Computed values

* α-Al2O3 [No. 167], F substituting for O complexed with La substituting for Al, charge 0, spin 1/2, about C1 symmetry, nucleus: O with 4 Al at 1.87 to 2.01 Å, 1.9 Å from the atom with the most spin: r2SCAN on HSE06 geometries (remark: this charge is never the stable one) quadrupole coupling eQVzz/h of ¹⁷O 1.67 MHz, net spin on the atom (in its Voronoi cell) 0.050 electrons
* monoclinic HfO2 [No. 14], Si substituting for Hf complexed with Ti substituting for Hf, charge +1, spin 1/2, about C1 symmetry, nucleus: O with 3 Hf at 2.07 to 2.18 Å and 1 O at 2.16 Å, 2.16 Å from the atom with the most spin: r2SCAN on HSE06 geometries (remark: a lower, rearranged state exists) quadrupole coupling eQVzz/h of ¹⁷O -6.39 MHz, net spin on the atom (in its Voronoi cell) 0.459 electrons